Simulation summary

half-Heusler MgCuSb (F-43m) was studied in r2SCAN+SOC (remark: The undoped crystal's own electrons and holes change the coefficient by 10 μV/K or more up to 10²¹ per cm³ at 300 K, up to 10²¹ at 600 K and up to 10²¹ at 900 K, and the second set's often at heavier doping and lower temperature too. Those values hang on the overlap, and on giving electrons and holes the same relaxation time. r2SCAN can close a real gap. HSE06 gives these bands no gap), where its intrinsic carrier density at room temperature equals 5e+20 cm⁻³, its intrinsic carrier density at 600 K equals 5.2e+20 cm⁻³ and its intrinsic carrier density at 900 K equals 5.6e+20 cm⁻³.
Within r2SCAN, double perovskite Ca2InNbO6 (remark: without LO-TO splitting) is found to have a highest-frequency Γ mode without LO–TO splitting of 774 cm^-1.
Within r2SCAN, double perovskite Ba2ZnMoO6 (at 300 kelvin) is found to have a size of cubic forces relative to harmonic forces in per cent for classical thermal motion of 16, a percentage contribution of four-phonon processes to the scattering of heat-carrying phonons of 12 and a Wigner coherence term as a percentage of total κL of 9.
Ba2FeUO6 (Fm-3m) was studied in r2SCAN+U, where its calculated E_gap equals 1.8 eV.